{"formula": "amorphous InGaZnO4 (cooled at 3 K/ps)", "case": "O atom (neighbours Zn at 1.90 Å (which has 4 O), Zn at 1.91 Å (4 O), In at 2.09 Å (4 O); 2.4 Å from the defect) at an O vacancy with one H 4.1 Å away (charge 0; as H on metal; the missing O was bonded to 1 In, 1 Ga and 1 Zn; the metals nearest to the vacant site are In at 2.2 Å, Zn at 2.3 Å, In at 2.5 Å, Zn at 2.5 Å and Zn at 3.2 Å)", "xc": "LAK on r2SCAN geometries", "remark": "not checked against measurements; a learned potential made the glass; the structure isn't a minimum in HSE06; it may ionize in a larger cell; this form is never the stable one in HSE06", "¹⁷O isotropic hyperfine coupling constant [MHz]": -51.2, "¹⁷O hyperfine principal value (smallest in magnitude) [MHz]": -44.4, "¹⁷O HFC tensor principal value of intermediate magnitude [MHz]": -44.9, "¹⁷O hyperfine principal value (largest in magnitude) [MHz]": -64.2}